Calculated properties

* ordered Sn₀.₅Si₀.₅C (space group I-42d): rev-vdW-DF2 hole conductivity effective mass (directional harmonic mean) 0.424 m_0
* SiO₂ (space group P6₃22), neutral Si vacancy (VSi), 36-atom simulation cell, O-rich chemical potentials: MACE-MPA-0 (machine-learned potential) ΔEf 7.1 eV